Crystal; Symmetry; Case; Theory; Result; observed
InAl3P2Sb2; R3m; (0001) biaxial strain, ε = +1.5%; HSE06 hybrid DFT; lowest optical phonon at the zone centre (negative if imaginary) 46.39 cm⁻¹; -
Mg2Bi2O7; C2/m; -; r2SCAN meta-GGA; lowest optical phonon at the zone centre (negative if imaginary) -108.6 cm⁻¹; -
MgSnN2; Cm; -; SevenNet-l3i5+D3(BJ) (machine-learned potential); lowest optical phonon at the zone centre (negative if imaginary) 101.5 cm⁻¹; -
NbRuCuAl; F-43m; -; DFT (PBEsol); lowest optical phonon at the zone centre (negative if imaginary) 125.6 cm⁻¹; -
C; Fd-3m; -1.5% uniaxial strain along [110]; DFT (PBEsol); "lowest optical phonon at the zone centre (negative if imaginary) 1310 cm⁻¹; mean lattice thermal conductivity at 300 K 2490 W/(m K); mean lattice thermal conductivity at 300 K with a single isotope of each element 3404 W/(m K)"; unstrained C (diamond, Fd-3m): thermal conductivity = 2000 W/(m K) (type I)
HfSnO4; Cmmm; -; r2SCAN meta-GGA; "lowest optical phonon at the zone centre (negative if imaginary) 123.0 cm⁻¹; mean lattice thermal conductivity at 300 K 34.71 W/(m K); mean lattice thermal conductivity at 300 K with a single isotope of each element 35.41 W/(m K)"; -
YCoAl2; Cmcm; uniaxial strain ∥ [100]: +0.5%; PET-OMat-S (machine-learned potential); lowest optical phonon at the zone centre (negative if imaginary) 113.7 cm⁻¹; -
HfNi3; Pm-3m; -; HSE06 hybrid DFT; lowest optical phonon at the zone centre (negative if imaginary) 142.2 cm⁻¹; -
Mg2Pd2Sn; Immm; -; PET-OMat-S (machine-learned potential); lowest optical phonon at the zone centre (negative if imaginary) 29.76 cm⁻¹; -
Cu2O; Pn-3m; (111) biaxial strain, ε = -1.5%; DFT (PBEsol); lowest optical phonon at the zone centre (negative if imaginary) 56.09 cm⁻¹; -
Sr6ZrO8; Fm-3m; uniaxial strain ∥ [111]: +3%; DFT (PBEsol); "lowest optical phonon at the zone centre (negative if imaginary) 60.22 cm⁻¹; mean electronic relative permittivity 3.683; long-wavelength refractive index (mean over directions) 1.919; birefringence (extraordinary less ordinary index) 0.015"; -
In4P2AsSb; P3m1; external pressure of 2 GPa; r2SCAN meta-GGA; lowest optical phonon at the zone centre (negative if imaginary) 29.33 cm⁻¹; -
CsAgCl2; P4/nmm; -; DFT (PBEsol); "lowest optical phonon at the zone centre (negative if imaginary) 29.21 cm⁻¹; mean electronic relative permittivity 3.365; long-wavelength refractive index (mean over directions) 1.834; birefringence (extraordinary less ordinary index) -0.051"; -
Mo4SiCN2; Pmm2; -; PET-OMat-S (machine-learned potential); lowest optical phonon at the zone centre (negative if imaginary) 126.7 cm⁻¹; -
LiSnP; P3m1; -; vdW-DF-C09; lowest optical phonon at the zone centre (negative if imaginary) 178.3 cm⁻¹; -
Ag2CdGeSe2Te2; C2; uniaxial strain ∥ [010]: -0.5%; DFT (PBEsol); lowest optical phonon at the zone centre (negative if imaginary) 27.61 cm⁻¹; -